Simulation summary

With r2SCAN+U+rVV10, we obtain for the MoCoTeO₆(001) surface [P2₁2₁2, orthorhombic] (terminated by 2 O, with Mo beneath) a shift of the outer O atoms toward the vacuum, relative to the slab midplane of 0.00 angstrom.
Calculations on the Ga₂Ca₃O₆(101) surface [I4/mmm, tetragonal] (GaO-terminated, with O beneath) with DFT (r2SCAN) yield a shift of the outer Ga atoms toward the vacuum, relative to the slab midplane of -0.19 angstrom and a shift of the outer O atoms toward the vacuum, relative to the slab midplane of 0.09 angstrom.
With DFT (r2SCAN), we obtain for the Ti₄HfN₄(101) surface [I4/m, tetragonal] (Ti-terminated, with N and Ti beneath) a shift of the outer Ti atoms toward the vacuum, relative to the slab midplane of -0.21 angstrom.
Calculations on the Bi₂Ir(100) surface [P2₁/c, monoclinic] (Bi-terminated, with Ir beneath) with r2SCAN+rVV10 yield a shift of the outer Bi atoms toward the vacuum, relative to the slab midplane of -0.07 angstrom.
With DFT (r2SCAN), we obtain for the (110) surface of MgP2O6 [C2/c] (ending in O over P) a shift of the outer O atoms toward the vacuum, relative to the slab midplane of 0.01 angstrom.
Calculations on the (102) surface of LaRhAsN [P4/nmm] (ending in half a plane of N over Rh) with DFT (r2SCAN) yield a shift of the outer N atoms toward the vacuum, relative to the slab midplane of -0.62 angstrom.
Calculations on the BiOS(112) surface [I4/mmm, tetragonal] (Bi-terminated, with S beneath) with r2SCAN+rVV10 yield a shift of the outer Bi atoms toward the vacuum, relative to the slab midplane of -0.40 angstrom.
With DFT (r2SCAN), we obtain for the Sn₄AlAg₃Ba₂(112) surface [P-4m2, tetragonal] (AgSn-terminated, with Ba₂AgAlSn₂ beneath) a shift of the outer Ag atoms toward the vacuum, relative to the slab midplane of -0.36 angstrom and a shift of the outer Sn atoms toward the vacuum, relative to the slab midplane of 0.13 angstrom.
With r2SCAN+rVV10, we obtain for the As₂TeSe₂(100) surface [C2/m, monoclinic] (Te-terminated, with As beneath) a shift of the outer Te atoms toward the vacuum, relative to the slab midplane of 0.01 angstrom.
Calculations on the AlPd₅Si(101) surface [P4/mmm, tetragonal] (terminated by half a layer of Pd, with Pd and Pd beneath) with DFT (r2SCAN) yield a shift of the outer Pd atoms toward the vacuum, relative to the slab midplane of -0.18 angstrom.
Calculations on the SnBi₂Te₄(10-110) surface [R-3m, rhombohedral] (Te-terminated, with Bi beneath) with r2SCAN+rVV10 yield a shift of the outer Te atoms toward the vacuum, relative to the slab midplane of -0.08 angstrom.
Calculations on the ScLaF₆(110) surface [Fm-3m, cubic] (terminated by 2 F, with LaScF₂ beneath) with DFT (r2SCAN) yield a shift of the outer F atoms toward the vacuum, relative to the slab midplane of -0.04 angstrom.
With DFT (r2SCAN), we obtain for the Au₂V(110) surface [Immm, orthorhombic] (Au2V-terminated, with Au2V beneath) a shift of the outer Au atoms toward the vacuum, relative to the slab midplane of 0.05 angstrom and a shift of the outer V atoms toward the vacuum, relative to the slab midplane of -0.06 angstrom.
Calculations on the RuOF₂(001) surface [Immm, orthorhombic] (F-terminated, with RuO beneath) with r2SCAN+rVV10 yield a shift of the outer F atoms toward the vacuum, relative to the slab midplane of 0.00 angstrom.
Calculations on the CuNiLaSi₂(100) surface [P4/nmm, tetragonal] (CuNiLaSi2-terminated, with CuNiLaSi2 beneath) with DFT (r2SCAN) yield a shift of the outer La atoms toward the vacuum, relative to the slab midplane of 0.03 angstrom, a shift of the outer Ni atoms toward the vacuum, relative to the slab midplane of -0.05 angstrom, a shift of the outer Cu atoms toward the vacuum, relative to the slab midplane of -0.24 angstrom and a shift of the outer Si atoms toward the vacuum, relative to the slab midplane of -0.01 angstrom.
Calculations on the (10-14) surface of CrBO3 [R-3c] (ending in O over CrBO) with r2SCAN+U yield a shift of the outer O atoms toward the vacuum, relative to the slab midplane of -0.04 angstrom.
Calculations on the C₁₂H₁₆CaK₂N₁₂O₁₆(22-1) surface [C2/m, monoclinic] (terminated by HO (out of HON), with H (out of C₂H₂ON), CN (out of CHN), HO₂, half a layer of K₂C₂, HON, H (out of CHN), C₂HON (out of C₂H₂ON), N (out of HON) and CHON beneath) with r2SCAN+rVV10 yield a shift of the outer O atoms toward the vacuum, relative to the slab midplane of -0.27 angstrom and a shift of the outer H atoms toward the vacuum, relative to the slab midplane of 0.08 angstrom.
With r2SCAN+rVV10, we obtain for the Ba₃Se₄I₂(110) surface [C2/c, monoclinic] (I-terminated, with Se beneath) a shift of the outer I atoms toward the vacuum, relative to the slab midplane of -0.15 angstrom.
With DFT (r2SCAN), we obtain for the In₂RuLi(100) surface [Fm-3m, cubic] (terminated by half a layer of In, with LiRu beneath) a shift of the outer In atoms toward the vacuum, relative to the slab midplane of -0.26 angstrom.
With DFT (r2SCAN), we obtain for the Sn₆Ru₄Y(101) surface [I-42m, tetragonal] (terminated by half a layer of YSn, with Sn beneath) a shift of the outer Sn atoms toward the vacuum, relative to the slab midplane of -0.07 angstrom and a shift of the outer Y atoms toward the vacuum, relative to the slab midplane of -0.53 angstrom.
With DFT (r2SCAN), we obtain for the (11-20) surface of UCr6P4 [P-6m2] (ending in P over 2 Cr) a shift of the outer P atoms toward the vacuum, relative to the slab midplane of 0.14 angstrom.
With DFT (r2SCAN), we obtain for the RuSrO₃(100) surface [C2/m, monoclinic] (O-terminated, with Sr beneath) a shift of the outer O atoms toward the vacuum, relative to the slab midplane of -0.08 angstrom.
With r2SCAN+rVV10, we obtain for the LuRbS₂(0001) surface [R-3m, rhombohedral] (terminated by half a layer of Rb, with S beneath) (remark: The ionisation energy lies outside the usual range, so it may be wrong) a shift of the outer Rb atoms toward the vacuum, relative to the slab midplane of -0.32 angstrom.
Calculations on the CaK₃HP₂O₈(100) surface [C2/m, monoclinic] (O-terminated, with K beneath) with DFT (r2SCAN) yield a shift of the outer O atoms toward the vacuum, relative to the slab midplane of -0.16 angstrom.